Simulation summary

| compound | space group | theory | ΔH_mix relative to HfZrSi2O8 (I-4) and TiZrSi2O8 (I-4) [meV per atom] |
|---|---|---|---|
| Hf1 O16 Si4 Ti1 Zr2 | C2, monoclinic | r2SCAN | 3.475 |